Calculated properties

DFT (r2SCAN) gives RuAsO4 in I4_1md a smallest spin wave velocity of 4.6 km/s.
DFT (r2SCAN) predicts that VLi5O4 in P-1 has a smallest spin wave velocity of 1.2 km/s.
DFT (r2SCAN) gives NiCN2 in P63/mmc a smallest spin wave velocity of 16 km/s.
DFT (r2SCAN) gives ZrVSn in P4/nmm (remark: The state that began with all its spins parallel has lost its moments, and lies 123 meV per spin above this order in r2SCAN, which is far less than parallel spins do in the model. So its spins don't follow the model, and none of these values can be relied on) a smallest spin wave velocity of 71 km/s.
DFT (r2SCAN) gives VRhPdCu in P4mm a smallest spin wave velocity of 26 km/s.
DFT (r2SCAN) gives MnAgCsSe2 in I-4m2 a smallest spin wave velocity of 0.06 km/s.
DFT (r2SCAN) predicts that Mg14ZnVO16 in Pmmm has a smallest spin wave velocity of 0.48 km/s.
DFT (r2SCAN) gives RhFeSrSi2 in I-4m2 a smallest spin wave velocity of 59 km/s.
DFT (r2SCAN) gives Cu3BiBa2O6 in P4/mmm a smallest spin wave velocity of 10 km/s.
DFT (r2SCAN) predicts that Ho3Co2Zn4 in C2/m has a smallest spin wave velocity of 94 km/s.
DFT (r2SCAN) predicts that FeMgY in Cmcm has a smallest spin wave velocity of 28 km/s.
DFT (r2SCAN) predicts that Ba2CoCuN in P4/mmm has a smallest spin wave velocity of 59 km/s.